First-principles data

CdTe (F-43m) with Al replacing 1.56% of the Cd atoms (2.3×10²⁰ cm⁻³), non-SOC calculation, ordered array of charge-neutral dopants, undoped r2SCAN+rVV10 cell parameters | TASK on r²SCAN geometries (remark: the same calculation in HSE06 missed its lab check) | theoretical change in the band gap on doping (between the host-like band edges): -0.028 eV